Computed values

DFT (r2SCAN) run on PdZn3 in I4/mmm finished: interband imaginary permittivity ε″ at 0.5 eV = 34, interband imaginary permittivity ε″ at 0.75 eV = 40, interband imaginary permittivity ε″ at 1 eV = 22, interband imaginary permittivity ε″ at 1.25 eV = 21, interband imaginary permittivity ε″ at 1.5 eV = 19, interband imaginary permittivity ε″ at 2 eV = 16
r2SCAN+U run on FeV6Sb3O24 in R3 finished: compression modulus = 34 GPa
DFT (r2SCAN) run on Y2AlSn in P21/m finished: intraband plasma frequency = 3.04 eV, root mean square (RMS) electron velocity on the Fermi surface = 3.74 ×10⁵ m/s, ρλ = 20.9 ×10⁻¹⁶ Ω m², minimum plasma frequency = 1.74 eV, largest principal plasma frequency = 4.34 eV, ρλ along the most favorable axis = 10.5 ×10⁻¹⁶ Ω m²
DFT (r2SCAN) run on YNbRh2Bi2 in Pmn21 finished: computed electronic band gap = 0.71 eV